Q: What does CCSD(T)//ωB97X-D3(BJ) give for dissociative electron attachment to gas-phase Mn(O2CH)2 producing Mn(O2CH)⁻ and O2CH (remark: not checked against measurements)?
A: The thermodynamic energy threshold E_thr at 0 K is 4.22 eV.

Q: What does CCSD(T)//ωB97X-D3(BJ) give for the gas-phase ion-pair formation e⁻ + ZrCp(NH2)2 → Zr(NH2)2⁺ + Cp⁻ + e⁻ (remark: not checked against measurements)?
A: The thermodynamic energy threshold E_thr at 0 K is 8.93 eV.

Task: estimate the B2GP-PLYP-D3(BJ)//ωB97X-D3(BJ) result for the gas-phase dissociative ionization e⁻ + TiCl3(Me-amd) → TiCl2(Me-amd) + Cl⁺ + 2 e⁻ (Me-amd: N,N'-dimethylacetamidinato) (remark: not checked against measurements).
Answer: thermodynamic energy threshold E_thr at 0 K 16.43 eV

Task: estimate the PBE0-D3(BJ)//ωB97X-D3(BJ) result for the gas-phase dissociative electron attachment e⁻ + NiCl2(NCMe) → NiCl(NCMe)⁻ (rearranged) + Cl (NCMe: acetonitrile) (remark: not checked against measurements; the double hybrid and the other functionals disagree).
Answer: thermodynamic energy threshold E_thr at 0 K 1.83 eV